formula  case  method  remark  d_min(Cu-N) between the bottom CuAl2 and the TaN [Å]  d_min(Cu-Ta) between the bottom CuAl2 and the TaN [Å]
Al-terminated θ-CuAl2(110) / 7 atomic planes of N-terminated rock-salt TaN(111) / Al-terminated θ-CuAl2(110) junction  stack listed bottom to top, 3:7:3 surface unit cells, maximum strain 2.1%, twist between close-packed rows of successive crystals 17° then 17°  r2SCAN  an idealized interface; a layer is distorted or partly rebuilt  3.06  2.50